Computed values

formula & space group & case & functional & remark & result \\
\hline
monoclinic ZrO2 & P21/c & interstitial Zr, charge +3, spin 1/2, about C1 symmetry, nucleus: Zr with 7 O at 2.01 to 2.26 Å, 2.96 Å from the atom with the most spin & PBEsol on HSE06 geometries & not checked against measurements & quadrupole coupling eQVzz/h of ⁹¹Zr -32.4 MHz \\
ordered Hf0.5Zr0.5O2 & Pc & substitutional N on the O site, polar orthorhombic phase, Hf and Zr in alternate (001) planes, charge +2, spin 1/2, on the O site with 2 Hf and 1 Zr at a mean 2.11 Å, about C1 symmetry, nucleus: Zr with 7 O at 2.02 to 2.45 Å, 3.25 Å from the atom with the most spin & r²SCAN on HSE06 geometries & - & quadrupole coupling eQVzz/h of ⁹¹Zr -56.5 MHz; net spin on the atom (in its Voronoi cell) 0.009 electrons \\
α-quartz SiO2 & P3221 & Zr on Si's site next to interstitial H, charge 0, spin 1/2, about C1 symmetry, nucleus: Zr with 4 O at 1.93 to 2.19 Å, part of the defect and with the most spin & DD-PBE0 on HSE06 geometries & not checked against measurements; this charge is never the stable one; the sign means little, as η is near 1 & quadrupole coupling eQVzz/h of ⁹¹Zr 48.2 MHz \\
zircon-type ZrSiO4 & - & Zr-site vacancy, charge -3, spin 1/2, about Cs symmetry, nucleus: Zr with 8 O at 1.97 to 2.38 Å, 2.37 Å from the atom with the most spin & PBEsol on HSE06 geometries & this charge is never the stable one; the state is in doubt & quadrupole coupling eQVzz/h of ⁹¹Zr -39.4 MHz; net spin on the atom (in its Voronoi cell) -0.008 electrons \\